Computed values

Crystal; Symmetry; Method; Remark; Magnetic moment [μB/atom]
Cs2Cu4ClF11; Pnn2, orthorhombic; r²SCAN; -; 0.00
Rb3TaSe4; I-43m, cubic; GGA-PBE; -; 0.00
Au3Zn; Cmce; GGA-PBE; -; 0.00
LiCd2InTe4; I-42m; r2SCAN+rVV10; -; 0.00
Cu2CdO4; Fd-3m, cubic; r²SCAN; -; 0.57
Sr2CdWO6; P2_1/c, monoclinic; r²SCAN; -; 0.00
(H3O)Cl3; C2/m, monoclinic; r2SCAN+D4; -; 0.00
CaLaSi4; I-4m2, tetragonal; r²SCAN; -; 0.00
Ag2B4O7; P-6; r2SCAN+rVV10; -; 0.00
ordered Hf0.5Zr0.5B2; P6/mmm, hexagonal; r²SCAN; -; 0.00
K2AgCuF6; R3, rhombohedral; r²SCAN; the magnetic order is undecided; 0.20
Na2PdS2; Cmc2_1, orthorhombic; GGA-PBE; -; 0.00